Computed values

Crystal	Symmetry	System	Method	Remark	Substitution energy [eV]
PdGeS2Se	C2/m	O substituting for S (2-fold site), 1 in 12	r2SCAN+rVV10	-	-1.3
ZrSSe	#186	Cl dopant on a S site, on 1 of 8 sublattice sites	HSE06+D3(BJ)	doubtful: it includes the strain energy of another functional's geometry	0.1
Bi₃AsS₆	#36	Se dopant on a S site (next to 1 As and 3 Bi), on 1 of 24 sublattice sites	DFT-HSE06	-	-0.2
AlGa₂P₂As	#156	C dopant on a P site (site 3 of 4), on 1 of 12 sublattice sites	PET-OMAD-S (machine-learned potential)	-	2.7
InK₆Te₄Cl	#186	I dopant on a Te site (4-fold site), on 1 of 8 sublattice sites	DFT (LDA)	doubtful: it includes the strain energy of another functional's geometry	-0.1
Zr6RuTe2	P31m	S substituting for Te, 1 in 6	PET-OMat-S (machine-learned potential)	-	-0.7
B20 AlPt	-	Cu dopant on a Pt site, on 1 of 16 sublattice sites	DFT-PBEsol	-	1.3
kesterite CZTSe	-	Na dopant on a Cu site (site 2 of 2), on 1 of 10 sublattice sites	GAM	-	-1.2
4H-tin(IV) sulfide	-	Mo dopant on a Sn site, on 1 of 8 sublattice sites	SevenNet-0 (machine-learned potential)	doubtful: it includes the strain energy of another functional's geometry	-0.9
CuYCaSTe₂	#63	Sr dopant on a Ca site, on 1 of 6 sublattice sites	DFT-HSE06	doubtful: it includes the strain energy of another functional's geometry	-0.4
β-CuCNS	#186	Se dopant on a N site, on 1 of 8 sublattice sites	DFT-r2SCAN	-	3.1
Pt₉ZrMg₂	#123	Ni dopant on a Pt site (site 1 of 4), on 1 of 18 sublattice sites	MACE-MPA-0 (machine-learned potential)	-	0.6